First-principles data

* chalcopyrite AgFeSe$_2$: rVV10 E$_{form}$ -0.12 eV/atom
* Cs3Sb2Br9 (P-3m1): r²SCAN+D3 E$_{form}$ -1.35 eV/atom